Computed values

CuMg6Rh5 in Immm | r²SCAN | interband ε2 at 3 eV 7.8 | interband ε2 at 5 eV 5.7
AgPt4Y in F-43m | r²SCAN | volume-specific absorption cross-section σ_abs/V of a small sphere in H₂O (400–700 nm) 15 μm²/μm³ | volume-specific absorption cross-section σ_abs/V of a small sphere in H₂O (700–1350 nm) 4.5 μm²/μm³
YInTe2 in R-3m | r2SCAN+rVV10 | number of electrons in occupied 5p states per Te atom 4.5 | occupied Te 5p band center relative to the Fermi level -3.55 eV
GeLiZn in P-6m2 | r²SCAN | reflectance at 450 nm 53 % | reflectance at 550 nm 50 % | reflectance at 633 nm 48 % | reflectance at 650 nm 47 %
GaGeAsS in P3m1 | r2SCAN+rVV10 | Ga-site Vzz -6.64 ×10²¹ V/m² | EFG asymmetry parameter η at the Ga site 0.00 | absolute value of the nuclear quadrupole coupling constant of gallium 27.5 MHz | highest zero-field quadrupole resonance frequency of the Ga nuclei 13.7 MHz | Ge-site Vzz -3.83 ×10²¹ V/m² | EFG asymmetry parameter η at the Ge site 0.00
AlSr2Zn in Amm2 | r²SCAN | average volume per atom 32.4 Å³ per atom
Bi3GeIn12 in P4/mmm | r²SCAN | average volume per atom 27.2 Å³ per atom
Ba10Ge7O3 in P-6m2 | r²SCAN | free-carrier plasma frequency 0.90 eV | Fermi-surface rms average of vF 1.52 ×10⁵ m/s | figure of merit ρ0λ 106 ×10⁻¹⁶ Ω m² | lowest free-carrier plasma energy 0.69 eV | highest plasma frequency ωp in any direction 1.22 eV | best-axis ρλ 68.5 ×10⁻¹⁶ Ω m²
Cu6Sb2Sr in P4/mmm | r²SCAN | wavelength of the dip in reflectivity 420 nm | dip reflectivity R_dip 38 %
CrO5P in Cc | r2SCAN+U | Néel temperature 8.7 K | MFA critical temperature Tc 17 K | TCW -13 K | energy width of the spin-wave spectrum 9.8 meV | maximum spin wave speed c_max 4.5 km s⁻¹ | minimum spin-wave velocity 1.9 km s⁻¹
Cs2Li2RhO4 in Immm | r²SCAN | m*h,a 2.3 mₑ | hole effective mass along [010] 13 mₑ
Hf4In5Rh2 in P2/m | r²SCAN | lightness (L*) 78 | CIE 1976 a* coordinate 3 | CIE 1976 b* coordinate 3 | chroma (C*ab) 4
CoPTi2 in P21/m | r²SCAN | interband ε2 averaged over 800–2500 nm 36
Ba2CuPd4Sb3 in P-4m2 | r²SCAN | density of states at the Fermi energy including spin-orbit interaction 0.49 per eV per atom
Th3P4-type Nd3Te4 | r2SCAN+rVV10 | Bader volume averaged over Nd sites 21.3 Å^3 | Bader volume averaged over Te sites 37.6 Å^3
Ti5RhPt4 in P4/mmm | r²SCAN | number of electrons in occupied 3d states per Ti atom 2.8 | occupied Ti 3d band center relative to the Fermi level -2.18 eV | number of electrons in occupied 4d states per Rh atom 8.3 | occupied Rh 4d band center relative to the Fermi level -3.21 eV | number of electrons in occupied 5d states per Pt atom 8.9 | occupied Pt 5d band center relative to the Fermi level -4.20 eV